According to r2SCAN, Zn3BeSe4 (space group Pm, monoclinic) ((010) plane strained biaxially by +2.4%) has a maximum distance from Zn to its first-shell neighbors of 2.527 Å and a strain along the (010) plane normal of -1.585 %.
According to HSE06, Zn2AgAu3 (space group P4/mmm, tetragonal) (remark: doubtful: it relaxed to a cell whose proportions differ from the given one's by over 8%) has a formation energy of -0.20 eV atom⁻¹.
According to MACE-MPA-0 (machine-learned potential), Al2Ru (space group I4/mmm, tetragonal) has a formation energy of -0.69 eV atom⁻¹.
At the HSE06 level, Al2Si2S5O (space group Cm, monoclinic) shows an average distance from O to the nearest atom of 1.680 Å and an average distance from S to the nearest atom of 2.150 Å.
At the PET-OMat-S (machine-learned potential) level, Al2BP3 (space group I-4m2, tetragonal) ([001]–[110] shear strain: +4.5%) shows an elastic strain energy of 7.790 meV/atom and a stress in shear of 3.111 GPa.
At the HSE06 level, Ag5YSb (space group P4/mmm, tetragonal) (remark: doubtful: it relaxed to a cell whose proportions differ from the given one's by over 8%) shows a density of states within about 0.2 eV of the Fermi energy of 0.345 states/eV per atom.
At the r2SCAN50 level, BiSbIn2O6 (space group R3, rhombohedral) shows a V/N of 15.1 Å³ per atom.
At the r2SCAN+D3(BJ)-ATM level, CaSr3S2O2 (space group Cmmm, orthorhombic) shows a V/N of 21.9 Å³ per atom.
At the TASK level, PbSi5C6 (space group Pmm2, orthorhombic) shows a CBM effective mass of 0.37 m_e.
At the LDA level, ordered Mg0.5Zn0.5Te (space group P-31m, trigonal) shows a V/N of 24.3 Å³ per atom.
According to MACE-MPA-0 (machine-learned potential), CrMo3Ru2 (space group R-3m) (+2.4% biaxial strain in the (11-20) plane) has a lowest ω_opt(Γ) (< 0 if imaginary) of 66.17 cm^-1.
At the HSE03 level, InScO2 (space group P6_3/mmc, hexagonal) shows a computed band gap of 0.27 eV.